1. gaseous InCl(OMe), name: chloro(methoxo)indium: binary-encounter-Bethe (BEB) theory on G0W0 levels//ωB97X-D3(BJ) (remark: not checked against measurements) ionization rate constant K_iz for Maxwellian electrons at T_e = 2 eV 3.7e-16 m³/s, ionization rate constant K_iz for Maxwellian electrons at T_e = 3 eV 2.9e-15 m³/s, ionization rate constant K_iz for Maxwellian electrons at T_e = 5 eV 1.8e-14 m³/s, ionization rate constant K_iz for Maxwellian electrons at T_e = 10 eV 9e-14 m³/s
2. gaseous CoCl(CO)3, name: tricarbonylchlorocobalt: binary-encounter-Bethe (BEB) theory on G0W0 levels//ωB97X-D3(BJ) (remark: not checked against measurements; a ground state's spin is unsure) ionization rate constant K_iz for Maxwellian electrons at T_e = 2 eV 3.6e-16 m³/s, ionization rate constant K_iz for Maxwellian electrons at T_e = 3 eV 2.7e-15 m³/s, ionization rate constant K_iz for Maxwellian electrons at T_e = 5 eV 1.7e-14 m³/s, ionization rate constant K_iz for Maxwellian electrons at T_e = 10 eV 8.9e-14 m³/s
3. gaseous Cu(OiPr), name: isopropoxocopper: binary-encounter-Bethe (BEB) theory on G0W0 levels//ωB97X-D3(BJ) (remark: not checked against measurements) ionization rate constant K_iz for Maxwellian electrons at T_e = 2 eV 4.4e-16 m³/s, ionization rate constant K_iz for Maxwellian electrons at T_e = 3 eV 3.2e-15 m³/s, ionization rate constant K_iz for Maxwellian electrons at T_e = 5 eV 1.9e-14 m³/s, ionization rate constant K_iz for Maxwellian electrons at T_e = 10 eV 9.8e-14 m³/s
4. gaseous AsMe2(SMe), name: (methanethiolato)dimethylarsine: binary-encounter-Bethe (BEB) theory on G0W0 levels//ωB97X-D3(BJ) (remark: not checked against measurements) ionization rate constant K_iz for Maxwellian electrons at T_e = 2 eV 8.3e-16 m³/s, ionization rate constant K_iz for Maxwellian electrons at T_e = 3 eV 5.6e-15 m³/s, ionization rate constant K_iz for Maxwellian electrons at T_e = 5 eV 3.1e-14 m³/s, ionization rate constant K_iz for Maxwellian electrons at T_e = 10 eV 1.5e-13 m³/s
5. gaseous Ti(NH2)4, name: tetraamidotitanium: binary-encounter-Bethe (BEB) theory on G0W0 levels//ωB97X-D3(BJ) (remark: not checked against measurements) ionization rate constant K_iz for Maxwellian electrons at T_e = 2 eV 6.7e-16 m³/s, ionization rate constant K_iz for Maxwellian electrons at T_e = 3 eV 4.6e-15 m³/s, ionization rate constant K_iz for Maxwellian electrons at T_e = 5 eV 2.6e-14 m³/s, ionization rate constant K_iz for Maxwellian electrons at T_e = 10 eV 1.2e-13 m³/s
6. gaseous Ti(NMe2)(OH)2, name: (dimethylamido)dihydroxotitanium: binary-encounter-Bethe (BEB) theory on Hartree-Fock orbitals with an ωB97M-V threshold (remark: not checked against measurements) ionization rate constant K_iz for Maxwellian electrons at T_e = 2 eV 5.1e-16 m³/s, ionization rate constant K_iz for Maxwellian electrons at T_e = 3 eV 3.2e-15 m³/s
7. gaseous Ru(allyl)I(CO)3, name: (allyl)tricarbonyliodoruthenium: binary-encounter-Bethe (BEB) theory on G0W0 levels//ωB97X-D3(BJ) (remark: not checked against measurements) ionization rate constant K_iz for Maxwellian electrons at T_e = 2 eV 1.4e-15 m³/s, ionization rate constant K_iz for Maxwellian electrons at T_e = 3 eV 8.8e-15 m³/s, ionization rate constant K_iz for Maxwellian electrons at T_e = 5 eV 4.7e-14 m³/s, ionization rate constant K_iz for Maxwellian electrons at T_e = 10 eV 2.1e-13 m³/s
8. gaseous Ni(OH)(dmap), name: (1-dimethylamino-2-propoxo)(hydroxo)nickel: binary-encounter-Bethe (BEB) theory on G0W0 levels//ωB97X-D3(BJ) (remark: not checked against measurements) ionization rate constant K_iz for Maxwellian electrons at T_e = 2 eV 5e-16 m³/s, ionization rate constant K_iz for Maxwellian electrons at T_e = 3 eV 4.1e-15 m³/s, ionization rate constant K_iz for Maxwellian electrons at T_e = 5 eV 2.7e-14 m³/s, ionization rate constant K_iz for Maxwellian electrons at T_e = 10 eV 1.5e-13 m³/s
9. gaseous TiI2, name: titanium diiodide: binary-encounter-Bethe (BEB) theory on G0W0 levels//ωB97X-D3(BJ) (remark: not checked against measurements) ionization rate constant K_iz for Maxwellian electrons at T_e = 2 eV 9.2e-16 m³/s, ionization rate constant K_iz for Maxwellian electrons at T_e = 3 eV 6.4e-15 m³/s, ionization rate constant K_iz for Maxwellian electrons at T_e = 5 eV 3.5e-14 m³/s, ionization rate constant K_iz for Maxwellian electrons at T_e = 10 eV 1.4e-13 m³/s
10. gaseous NbO, name: niobium monoxide: binary-encounter-Bethe (BEB) theory on G0W0 levels//ωB97X-D3(BJ) (remark: not checked against measurements) ionization rate constant K_iz for Maxwellian electrons at T_e = 2 eV 1.1e-15 m³/s, ionization rate constant K_iz for Maxwellian electrons at T_e = 3 eV 5.3e-15 m³/s, ionization rate constant K_iz for Maxwellian electrons at T_e = 5 eV 2.2e-14 m³/s, ionization rate constant K_iz for Maxwellian electrons at T_e = 10 eV 7.8e-14 m³/s
11. gaseous RuF2Cl2, name: dichlorodifluororuthenium: binary-encounter-Bethe (BEB) theory on G0W0 levels//ωB97X-D3(BJ) (remark: not checked against measurements; a ground state's spin is unsure) ionization rate constant K_iz for Maxwellian electrons at T_e = 2 eV 1.8e-16 m³/s, ionization rate constant K_iz for Maxwellian electrons at T_e = 3 eV 1.8e-15 m³/s, ionization rate constant K_iz for Maxwellian electrons at T_e = 5 eV 1.4e-14 m³/s, ionization rate constant K_iz for Maxwellian electrons at T_e = 10 eV 8.3e-14 m³/s
12. gaseous Rh(EtCp)2, name: bis(ethylcyclopentadienyl)rhodium: binary-encounter-Bethe (BEB) theory on G0W0 levels//ωB97X-D3(BJ) (remark: not checked against measurements) ionization rate constant K_iz for Maxwellian electrons at T_e = 2 eV 3.6e-15 m³/s, ionization rate constant K_iz for Maxwellian electrons at T_e = 3 eV 1.7e-14 m³/s, ionization rate constant K_iz for Maxwellian electrons at T_e = 5 eV 8.1e-14 m³/s, ionization rate constant K_iz for Maxwellian electrons at T_e = 10 eV 3.5e-13 m³/s
13. gaseous Ir(dmae), name: (2-dimethylaminoethoxo)iridium: binary-encounter-Bethe (BEB) theory on G0W0 levels//ωB97X-D3(BJ) (remark: not checked against measurements) ionization rate constant K_iz for Maxwellian electrons at T_e = 2 eV 3.6e-15 m³/s, ionization rate constant K_iz for Maxwellian electrons at T_e = 3 eV 1.6e-14 m³/s, ionization rate constant K_iz for Maxwellian electrons at T_e = 5 eV 6.2e-14 m³/s, ionization rate constant K_iz for Maxwellian electrons at T_e = 10 eV 2.3e-13 m³/s
14. gaseous Nb(tBu)F4, name: (tert-butyl)tetrafluoroniobium: binary-encounter-Bethe (BEB) theory on Hartree-Fock orbitals with an ωB97M-V threshold (remark: not checked against measurements) ionization rate constant K_iz for Maxwellian electrons at T_e = 2 eV 1.4e-16 m³/s, ionization rate constant K_iz for Maxwellian electrons at T_e = 3 eV 1.4e-15 m³/s, ionization rate constant K_iz for Maxwellian electrons at T_e = 5 eV 1.2e-14 m³/s, ionization rate constant K_iz for Maxwellian electrons at T_e = 10 eV 8.2e-14 m³/s
15. gaseous BMe2(dmp), name: (3-dimethylaminopropyl)dimethylborane: binary-encounter-Bethe (BEB) theory on Hartree-Fock orbitals with an ωB97M-V threshold (remark: not checked against measurements) ionization rate constant K_iz for Maxwellian electrons at T_e = 2 eV 4.5e-16 m³/s, ionization rate constant K_iz for Maxwellian electrons at T_e = 3 eV 3.9e-15 m³/s, ionization rate constant K_iz for Maxwellian electrons at T_e = 5 eV 2.7e-14 m³/s, ionization rate constant K_iz for Maxwellian electrons at T_e = 10 eV 1.5e-13 m³/s
16. gaseous RuH(hfac)(CO)2, name: dicarbonyl(hexafluoroacetylacetonato)hydridoruthenium: binary-encounter-Bethe (BEB) theory on Hartree-Fock orbitals with an ωB97M-V threshold (remark: not checked against measurements) ionization rate constant K_iz for Maxwellian electrons at T_e = 2 eV 2.4e-16 m³/s, ionization rate constant K_iz for Maxwellian electrons at T_e = 3 eV 2.2e-15 m³/s, ionization rate constant K_iz for Maxwellian electrons at T_e = 5 eV 1.7e-14 m³/s, ionization rate constant K_iz for Maxwellian electrons at T_e = 10 eV 1.1e-13 m³/s